Computed values

Zn2Cd2SSe2Te (Cm)
functional: evGW@r2SCAN
calculated band gap: 1.86 eV